compound, system, functional, remark, nuclear quadrupole coupling constant C_Q of ¹⁷O [MHz], quadrupolar asymmetry
a-InGaZnO4 (cooling rate 3 K/ps), "O atom (bonded to 2 Ga and 1 Zn at 1.82 to 1.95 Å), sample 5, generated by quenching, no defect introduced", r²SCAN, such values missed their lab check; a learned potential made the glass, 5.08, 0.32